* orthorhombic SnSi3 in Pmmn, (010) plane strained biaxially by -1.5%: PET-OMat-S (machine-learned potential) energy relative to the unstrained structure 5.186 meV per atom, mean biaxial stress (tension positive) -2.346 GPa
* Cu2ZnGeTe4 in I-42m, -4.5% uniaxial strain along [110], other dimensions held: PBEsol energy relative to the unstrained structure 16.62 meV per atom, uniaxial stress (tension positive) -4.618 GPa
* ilmenite CdSnO3 in R-3, (10-10) plane strained biaxially by +1.2%: PBEsol energy relative to the unstrained structure 2.302 meV per atom, mean biaxial stress (tension positive) 2.342 GPa
* wurtzite AlN in P63mc, -2.25% biaxial strain in the (11-20) plane, other dimensions held: PBEsol energy relative to the unstrained structure 16.49 meV per atom, mean biaxial stress (tension positive) -11.47 GPa
* rhombohedral LiSnAs in R-3m, -3% (10-10) biaxial strain, out-of-plane dimension fixed: LAK energy relative to the unstrained structure 9.649 meV per atom, mean biaxial stress (tension positive) -2.296 GPa
* trigonal Mg2Hg2SSe3 in P3m1, -3% (10-10) biaxial strain, out-of-plane dimension fixed: r²SCAN energy relative to the unstrained structure 18.29 meV per atom, mean biaxial stress (tension positive) -3.829 GPa
* Ti4MoWAl6 in C2/m, -0.8% uniaxial strain along [010]: PET-OMat-S (machine-learned potential) energy relative to the unstrained structure 0.449 meV per atom, uniaxial stress (tension positive) -1.106 GPa
* trigonal BaRhO6I in P312, [11-20], [0001] shear strain component = +6.75%: r2SCAN+D3(BJ) energy relative to the unstrained structure 7.293 meV per atom, shearing stress (τ) 2.147 GPa
* MgCdZn3S5 in R3m, -2% biaxial strain in the (0001) plane: r2SCAN+D4 energy relative to the unstrained structure 7.111 meV per atom, mean biaxial stress (tension positive) -2.767 GPa
* rhombohedral Cd5SeTe4 in R3m, (0001) plane strained biaxially by -3%: r2SCAN+D3(BJ)-ATM energy relative to the unstrained structure 14.45 meV per atom, mean biaxial stress (tension positive) -2.350 GPa
* Cu2ScAlSe4 in I-42m, +0.5% biaxial strain in the (001) plane: PBEsol energy relative to the unstrained structure 0.238 meV per atom, mean biaxial stress (tension positive) 0.340 GPa
* monoclinic In5P4Sb in Cm, uniaxial strain ε = +3% along [100]: Hartree-Fock energy relative to the unstrained structure 9.317 meV per atom, uniaxial stress (tension positive) 3.503 GPa
* wurtzite AlSb, (0001) plane strained biaxially by +1.5%: rSCAN energy relative to the unstrained structure 5.154 meV per atom, mean biaxial stress (tension positive) 1.838 GPa
* GaBP2 in R3m, +3% uniaxial strain along [1-100], other dimensions held: r2SCAN+D3(BJ) energy relative to the unstrained structure 9.151 meV per atom, uniaxial stress (tension positive) 6.082 GPa
* tetragonal CeSnO4 in P4/mmm, -4.5% (001) biaxial strain, out-of-plane dimension fixed: PBEsol energy relative to the unstrained structure 84.80 meV per atom, mean biaxial stress (tension positive) -26.88 GPa
* Ga3AlP2Sb2 in R3m, -1.2% uniaxial strain along [11-20]: r2SCAN+rVV10 energy relative to the unstrained structure 0.939 meV per atom, uniaxial stress (tension positive) -1.133 GPa
* tetragonal Mg2SeTe in P4/mmm, [100], [001] shear strain component = +2.25%: PBEsol energy relative to the unstrained structure 1.255 meV per atom, shearing stress (τ) 0.774 GPa
* rhombohedral Ga2Al2BP5 in R3m, (10-10) plane strained biaxially by +1.5%: PET-OMat-S+D3(BJ) (machine-learned potential) energy relative to the unstrained structure 5.021 meV per atom, mean biaxial stress (tension positive) 2.889 GPa
* rhombohedral MgHgS2 in R-3m, (0001) plane strained biaxially by -0.5%: SCAN+rVV10 energy relative to the unstrained structure 0.382 meV per atom, mean biaxial stress (tension positive) -0.394 GPa
* In5P2As2Sb in Cm, +1.6% uniaxial strain along [100], other dimensions held: r²SCAN energy relative to the unstrained structure 2.437 meV per atom, uniaxial stress (tension positive) 1.681 GPa
* trigonal NaCaLaBr6 in P3, (11-20) plane strained biaxially by -0.75%: PBEsol energy relative to the unstrained structure 0.502 meV per atom, mean biaxial stress (tension positive) -0.399 GPa
* monoclinic Cu2GeS3 in Cc, uniaxial strain ε = -0.8% along [001]: PBEsol energy relative to the unstrained structure 0.339 meV per atom, uniaxial stress (tension positive) -0.757 GPa
* SrMg2H6 in P-31m, -2.25% biaxial strain in the (11-20) plane: PBEsol energy relative to the unstrained structure 2.812 meV per atom, mean biaxial stress (tension positive) -1.496 GPa
* monoclinic In4AlGaN6 in Pm, uniaxial strain ε = +1% along [100]: GFN1-xTB (tight binding) energy relative to the unstrained structure 0.588 meV per atom, uniaxial stress (tension positive) 0.945 GPa
* tetragonal AlInN2 in P-4m2, uniaxial strain ε = +2% along [100]: PBEsol energy relative to the unstrained structure 3.283 meV per atom, uniaxial stress (tension positive) 4.140 GPa
* two-layer pseudowollastonite (CaSiO3), +2% (001) biaxial strain, out-of-plane dimension fixed: r²SCAN energy relative to the unstrained structure 5.650 meV per atom, mean biaxial stress (tension positive) 3.275 GPa
* trigonal Al6As5Sb in P3m1, (0001) plane strained biaxially by +1.5%: PBEsol energy relative to the unstrained structure 4.736 meV per atom, mean biaxial stress (tension positive) 2.110 GPa
* monoclinic SnSe2O6 in P21/c, (100) plane strained biaxially by -2.4%: SevenNet-l3i5 (machine-learned potential) energy relative to the unstrained structure 2.482 meV per atom, mean biaxial stress (tension positive) -1.042 GPa
* hexagonal FeB in P-6m2, +2.25% (11-20) biaxial strain, out-of-plane dimension fixed: PET-OMAD-S (machine-learned potential) energy relative to the unstrained structure 16.62 meV per atom, mean biaxial stress (tension positive) 14.49 GPa
* monoclinic WP2, [100] axis strained by +3%, remaining dimensions unchanged: PET-MAD-S 1.6 (machine-learned potential) energy relative to the unstrained structure 11.47 meV per atom, uniaxial stress (tension positive) 7.770 GPa
* Be3HgTe4 in P-43m, +1.5% biaxial strain in the (110) plane: PET-OMAD-S (machine-learned potential) energy relative to the unstrained structure 3.646 meV per atom, mean biaxial stress (tension positive) 1.514 GPa
* hexagonal CaAuAs in P-6m2, uniaxial strain ε = +1.5% along [1-100]: PET-MAD-S 1.6 (machine-learned potential) energy relative to the unstrained structure 1.228 meV per atom, uniaxial stress (tension positive) 1.203 GPa